Crystal  Case  Theory  Remark  Transition-state energy (relative to the separated reactants) [eV]  Activation barrier (from the adsorbed state) [eV]
amorphous HfO2 surface bearing 6.7 OH groups per nm²  reaction [C4H9S]* + HfCp(OMe)3 → OMe* + [C4H9S]Hf(C5H5)(OMe)2 (HfCp(OMe)3 = (cyclopentadienyl)trimethoxohafnium) at a full inhibitor layer of butanethiol (bound by BuSH + OH* → C4H9S* + H2O; 3.3 per nm²), simulation cell cross-section 1.19 nm²  rev-vdW-DF2//r2SCAN+rVV10  not checked against measurements; from a constrained structure, not a true saddle; one patch of a glass that a learned potential made  -0.16  0.49